DFT results

Zn₂Sc₃AlO₈ (zinc scandium aluminum oxide) in R3̄m was studied in rigid-ion Morse (force field), where its cell volume per atom equals 11.3 A^3/atom.
Within PBE+D3(BJ), monoclinic InSe in C2/m is found to have a cell volume per atom of 25.9 A^3/atom.
Within PBE+D3(BJ), LiLaPCl in R3m (lattice fixed to that of LiDyPCl) is found to have a calculated band-gap energy of 1.49 eV.
Within WC, Na2NiO2 in I4/mmm (remark: not the ground state) is found to have a largest single-site spin moment (m_max) of 1.285 Bohr magnetons.